Calculated properties

formula; symmetry; method; plasma frequency [eV]; rms Fermi velocity [×10⁵ m/s]; resistivity times mean free path [×10⁻¹⁶ Ω m²]; lowest plasma frequency [eV]; highest plasma frequency [eV]; resistivity times mean free path along best axis [×10⁻¹⁶ Ω m²]
NbFe₃; P6₃/mmc; DFT-r2SCAN; 2.51; 1.75; 16.2; 2.22; 2.65; 14.8